Crystal; Symmetry; Theory; Volume [Å3/atom]
AgCu₂Sn; Amm2, #38; PET-MAD-S 1.6 (machine-learned potential); 15.8